## IrInO₄ (P2/c, monoclinic)
DFT (r2SCAN) results
lead of parallel spins over the best other order: -17.4 meV per magnetic atom

## CuGdSi₂ (Cmcm, orthorhombic)
DFT (r2SCAN) results
lead of parallel spins over the best other order: -14 meV per magnetic atom